We ran r2SCAN on CuNbO3 (C2/m, #12) and found that its ΔHf is -2.13 eV atom⁻¹. We ran r2SCAN on NaMn3O6 (Cmmm, #65) and found that its ΔHf is -1.94 eV atom⁻¹. When Eu3Au2Zn2As4 (P-3m1, #164) is calculated with r2SCAN, the theoretical electronic band gap is 0.00 eV. When AgAuBr4 (P2/c, #13) is calculated with HSE06, the theoretical Eg (direct) is 1.29 eV.